Computed values

HSE run on (100)-oriented C₁₂H₁₂BN₈Tl surface in P1̄, no. 2, Tl termination above H, from the bulk band edges finished: EA = 0.91 eV
HSE run on (110)-oriented ZnCu₂SiTeSe₃ surface in Cm, no. 8, a half layer of Zn termination above Se, from the bulk band edges finished: EA = 4.30 eV
HSE run on (112)-oriented CuAg₂AsO₄ surface in P1, no. 1, a half layer of O termination above Ag₂As, from the bulk band edges finished: EA = 4.88 eV
HSE run on (100)-oriented triclinic Ca₅As₃O₁₂F apatite surface, a half layer of Ca termination above O, from the bulk band edges finished: EA = 1.40 eV
r²SCAN run on (001)-oriented Ge₇Si₂₅ surface in P1, no. 1, GeSi₃ termination above GeSi₃ and 4 Si, from the bulk band edges finished: EA = 4.25 eV
r2SCAN+U run on (101̄1)-oriented NiCa₄O₆ surface in R3̄c, no. 167, a half layer of Ni termination above O, from the bulk band edges finished: EA = 4.08 eV
r²SCAN run on Ba2LaCo2TaO8 in P4/mmm, (001) surface, ending in half a plane of La over 2 O, from the bulk band edges (remark: The ionisation energy lies outside the usual range, so it may be wrong) finished: EA = 0.74 eV
r²SCAN run on (101̄1)-oriented rocksaline MoMgN₂ surface, Mg termination above Mo, from the bulk band edges finished: EA = 2.39 eV
r2SCAN+rVV10 run on (001)-oriented CuLaSrSe₃ surface in Cmcm, no. 63, a half layer of SrCuSe termination above Se, from the bulk band edges finished: EA = 3.68 eV
HSE run on Tl3SbS4 in P-1, (010) surface, ending in Tl over S, from the bulk band edges finished: EA = 3.13 eV
HSE run on (111)-oriented AlIrTiMg surface in F4̄3m, no. 216, a half layer of Mg termination above Ti, from the bulk band edges finished: EA = 2.07 eV
r2SCAN+U run on TaVO4 in P2/c, (001) surface, ending in 2 O over TaV, from the bulk band edges finished: EA = 4.40 eV
HSE run on (010)-oriented triclinic MoZnO₄ surface, a half layer of O termination above ZnO (out of Zn₂MoO₂), Mo, O, a half layer of O and 2 O, from the bulk band edges finished: EA = 3.63 eV
HSE run on (101̄)-oriented TaS₄ surface in C2/c, no. 15, S termination above 2 S and S, from the bulk band edges finished: EA = 3.52 eV
r²SCAN run on (111̄)-oriented monoclinic Cu₂GeS₃ surface, 2 S termination above 2 Cu, from the bulk band edges finished: EA = 4.57 eV
HSE run on hafnon (HfSiO₄), (110)-oriented surface, 2 O termination above HfSi, from the bulk band edges finished: EA = 2.18 eV